Calculations on triclinic C₁₆H₁₂ClN₃S [P1̄] with r2SCAN+rVV10 yield a mean electron mass of 12.00 m_e.